amorphous La₁₈.₁₈Si₁₈.₁₈O₆₃.₆₄, Zr substituting for La, averaged over sites, EF = E_VBM, μ_Zr from ω-Zr and μ_La from dhcp La
functional: DFT-r2SCAN
remark: the same calculation in HSE06 failed its lab check; a learned potential made the glass
formation energy (charge +1): -1.70 eV
formation energy (charge 0): 2.34 eV
formation energy (charge -1): 6.42 eV

In–Ga–Zn–O glass (14.3 at.% In, 14.3 at.% Ga, 14.3 at.% Zn and 57.1 at.% O), substitutional ruthenium impurity at the indium site, site-averaged, E$_F$ at VBM, referenced to hcp Ru and tetragonal In
functional: DFT-r2SCAN
remark: the same calculation in HSE06 failed its lab check; a learned potential made the glass
formation energy (charge +3): 1.02 eV
formation energy (charge +2): 0.67 eV
formation energy (charge +1): 1.43 eV
formation energy (charge 0): 3.05 eV
formation energy (charge -1): 5.77 eV

amorphous HfSiO4, O vacancy, mean over sites, Fermi level at the valence band's top, against O2 molecules
functional: DFT-HSE06
remark: this method failed its lab check; a learned potential made the glass
formation energy (charge +2): -1.65 eV
formation energy (charge +1): 2.51 eV
formation energy (charge 0): 5.40 eV
formation energy (charge -1): 10.86 eV
formation energy (charge -2): 16.23 eV

amorphous Zr₃₃.₃₃O₆₆.₆₇, Li substituting for Zr, average over sites, Fermi level at the valence band maximum, elemental references bcc Li and ω-phase Zr
functional: DFT-r2SCAN
remark: the same calculation in HSE06 failed its lab check; a learned potential made the glass
formation energy (charge -1): 9.93 eV
formation energy (charge -2): 11.06 eV
formation energy (charge -3): 11.60 eV

amorphous W₂₅O₇₅, interstitial F atom, site average at EF = Ev, μ from the F₂ molecule
functional: DFT-HSE06
remark: this method failed its lab check; a learned potential made the glass
formation energy (charge 0): -0.61 eV
formation energy (charge -1): 0.38 eV

amorphous La₁₈.₁₈Hf₁₈.₁₈O₆₃.₆₄, C substituting for O, site-averaged, EF at VBM, referenced to graphite and molecular O₂
functional: DFT-r2SCAN
remark: the same calculation in HSE06 failed its lab check; a learned potential made the glass
formation energy (charge +2): 3.68 eV
formation energy (charge +1): 5.80 eV
formation energy (charge 0): 8.40 eV
formation energy (charge -1): 11.09 eV
formation energy (charge -2): 13.73 eV

amorphous In2O3, interstitial O, mean over sites, Fermi level at the valence band's top, against O2 molecules
functional: DFT-r2SCAN
remark: the same calculation in HSE06 failed its lab check; a learned potential made the glass
formation energy (charge +1): 0.39 eV
formation energy (charge 0): 0.51 eV
formation energy (charge -1): 2.06 eV
formation energy (charge -2): 2.85 eV

amorphous Sc₄₀O₆₀, C substituting for O, site-averaged, EF at VBM, referenced to graphite and molecular O₂
functional: DFT-r2SCAN
remark: the same calculation in HSE06 failed its lab check; a learned potential made the glass
formation energy (charge +2): 3.84 eV
formation energy (charge +1): 6.05 eV
formation energy (charge 0): 8.59 eV
formation energy (charge -1): 11.24 eV
formation energy (charge -2): 13.75 eV

amorphous Hf₁₈.₁₈Si₁₈.₁₈N₁₈.₁₈O₄₅.₄₅, Pt substituting for Si, site-mean value, Fermi energy at the valence band edge, chemical potentials set by face-centered cubic platinum and by elemental silicon
functional: DFT-r2SCAN
remark: the same calculation in HSE06 failed its lab check in oxides; a learned potential made the glass
formation energy (charge +1): 7.17 eV
formation energy (charge 0): 7.83 eV
formation energy (charge -1): 9.02 eV
formation energy (charge -2): 10.62 eV
formation energy (charge -3): 12.92 eV

amorphous La₄₀O₆₀, Zn substituting for La, average over sites, Fermi level at the valence band maximum, relative to hcp Zn and double-hcp La metals
functional: DFT-r2SCAN
remark: the same calculation in HSE06 failed its lab check; a learned potential made the glass
formation energy (charge 0): 6.96 eV
formation energy (charge -1): 7.12 eV

amorphous Ta₂₈.₅₇O₇₁.₄₃, Te substituting for Ta, mean over sites, Fermi level at the valence band's top, against trigonal Te and bcc Ta
functional: DFT-r2SCAN
remark: the same calculation in HSE06 failed its lab check; a learned potential made the glass
formation energy (charge +1): 6.05 eV
formation energy (charge 0): 8.32 eV
formation energy (charge -1): 9.50 eV

amorphous TiO2, Zn on Ti's site, mean over sites, Fermi level at the valence band's top, against hcp Zn and ω-Ti
functional: DFT-r2SCAN
remark: the same calculation in HSE06 failed its lab check; a learned potential made the glass
formation energy (charge 0): 7.73 eV
formation energy (charge -1): 9.12 eV
formation energy (charge -2): 9.78 eV

amorphous Nb₂₈.₅₇O₇₁.₄₃, H substituting for O, averaged over sites, EF = E_VBM, relative to H₂ and O₂ molecules
functional: DFT-r2SCAN
remark: the same calculation in HSE06 failed its lab check; a learned potential made the glass
formation energy (charge +1): 1.27 eV
formation energy (charge 0): 4.43 eV
formation energy (charge -1): 7.36 eV

amorphous La₂₀Al₂₀O₆₀, interstitial F atom, site average at EF = Ev, μ from the F₂ molecule
functional: DFT-r2SCAN
remark: the same calculation in HSE06 failed its lab check; a learned potential made the glass
formation energy (charge 0): -2.25 eV
formation energy (charge -1): -1.89 eV

amorphous Sn₃₃.₃₃O₆₆.₆₇, H substituting for O, averaged over sites, EF = E_VBM, relative to H₂ and O₂ molecules
functional: DFT-r2SCAN
remark: the same calculation in HSE06 failed its lab check; a learned potential made the glass; only 2 of 6 sites gave a value
formation energy (charge -1): 5.57 eV

amorphous Zn₂₀Sn₂₀O₆₀, C substituting for O, site-averaged, EF at VBM, referenced to graphite and molecular O₂
functional: DFT-r2SCAN
remark: the same calculation in HSE06 failed its lab check; a learned potential made the glass; only 3 of 6 sites gave a value
formation energy (charge +1): 4.19 eV

amorphous Zr₁₈.₁₈Al₁₈.₁₈O₆₃.₆₄, Ag substituting for Al, averaged over sites, Fermi level at the valence band maximum, both Ag and Al referenced to their fcc phases
functional: DFT-r2SCAN
remark: the same calculation in HSE06 failed its lab check; a learned potential made the glass
formation energy (charge +1): 8.27 eV
formation energy (charge 0): 8.62 eV
formation energy (charge -1): 9.98 eV
formation energy (charge -2): 11.70 eV

amorphous Ga₄₀O₆₀, interstitial H atom, site average at EF = Ev, μ from the H₂ molecule
functional: DFT-r2SCAN
remark: the same calculation in HSE06 failed its lab check; a learned potential made the glass
formation energy (charge +1): -2.46 eV
formation energy (charge -1): 3.40 eV

amorphous Hf₃₃.₃₃O₆₆.₆₇, Cl substituting for O, averaged over sites, EF = E_VBM, relative to Cl₂ and O₂ molecules
functional: DFT-r2SCAN
remark: the same calculation in HSE06 failed its lab check; a learned potential made the glass
formation energy (charge +1): 0.60 eV
formation energy (charge 0): 4.53 eV
formation energy (charge -1): 8.34 eV

amorphous Na₂₂.₂₂Si₂₂.₂₂O₅₅.₅₆, Cr substituting for Si, site average, Fermi energy at the valence-band edge, relative to body-centred cubic chromium and elemental silicon
functional: DFT-r2SCAN
remark: the same calculation in HSE06 failed its lab check; a learned potential made the glass
formation energy (charge +2): 2.88 eV
formation energy (charge +1): 2.25 eV
formation energy (charge 0): 3.11 eV
formation energy (charge -1): 6.00 eV
formation energy (charge -2): 10.26 eV

amorphous Si₄₂.₈₆N₅₇.₁₄ (at.%), As substituting for Si, average over sites, Fermi level at the valence band maximum, elemental references black arsenic and silicon
functional: DFT-r2SCAN
remark: the same calculation in HSE06 failed its lab check in oxides; a learned potential made the glass
formation energy (charge +1): 3.50 eV
formation energy (charge 0): 5.11 eV
formation energy (charge -1): 6.34 eV

amorphous Y₄₀O₆₀, Zr substituting for Y, configurational average over sites, EF − E_VBM = 0 eV, elemental reservoirs ω-Zr (P6/mmm) and hcp Y (P6_3/mmc)
functional: DFT-r2SCAN
remark: the same calculation in HSE06 failed its lab check; a learned potential made the glass
formation energy (charge +1): -2.21 eV
formation energy (charge 0): 1.69 eV
formation energy (charge -1): 5.65 eV

amorphous Si₃₃.₃₃O₆₆.₆₇, interstitial C atom, site-averaged, EF at VBM, referenced to graphite
functional: DFT-r2SCAN
remark: the same calculation in HSE06 failed its lab check; a learned potential made the glass
formation energy (charge +2): 0.41 eV
formation energy (charge +1): 2.27 eV
formation energy (charge 0): 4.05 eV
formation energy (charge -1): 9.07 eV
formation energy (charge -2): 15.30 eV

amorphous Al₄₀O₆₀, interstitial Pt atom, site-averaged, EF at VBM, μ_Pt from fcc Pt
functional: DFT-r2SCAN
remark: the same calculation in HSE06 failed its lab check; a learned potential made the glass
formation energy (charge +3): 1.28 eV
formation energy (charge +2): 0.76 eV
formation energy (charge +1): 2.05 eV
formation energy (charge 0): 3.40 eV
formation energy (charge -1): 7.19 eV